Simulation summary

At the PBE level, As substituting for Te in Mg2Hg2Se3Te (P3m1) (1 in 4) (remark: doubtful: the moment doesn't fit the electron count, so bands are partly filled on this k-mesh) shows a M_tot per cell of 0.556 Bohr magnetons and a largest on-site spin moment of 0.124 Bohr magnetons.
According to PBE+D3(BJ), a neutral Ga-on-Se antisite (site 1 of 2) in InGa3Se2S2 (P3m1) (32-atom cell, from the pure elements) (remark: doubtful) has an E_f of 2.90 eV.
According to PET-OMAD-S (machine-learned potential), orthorhombic Li₃PS₂Se₂ (Fmm2) has a frequency of the lowest Γ-point optical mode (negative values denote imaginary frequencies) of 61.99 1/cm.
According to PBE, the (110) face of cubic ZrN (film thickness 6.4 Å) (remark: doubtful: it includes the strain energy of another functional's geometry) has a surface formation energy of 2.65 J/m^2.
At the PBE+D3(BJ) level, V_Te× (6-fold site) in rhombohedral In₃Te₄ (R-3m) (supercell size: 28 atoms, chemical potential limit: Te-rich) shows an E_f of 1.69 eV.
According to PBE, Ga_Si in rhombohedral SiC (R3m) (-1% biaxial strain in the (111) plane, 1/16 doping) has a length of lattice vector a of 3.065 Å, a length of lattice vector c of 7.647 Å, an average distance from the dopant site to its 4 nearest neighbors of 1.996 Å and a volume change per atom of 0.604 %.
At the GFN1-xTB (tight binding) level, hexagonal SnGe (P6₃mc) shows an average volume per atom of 28.3 Å³ per atom.
According to r2SCAN, the (010) surface of WMoGeSi3 (Amm2) (9.1 Å film) has a mean density of states in a window of roughly ±0.2 eV centred on EF of 0.416 states/eV per atom.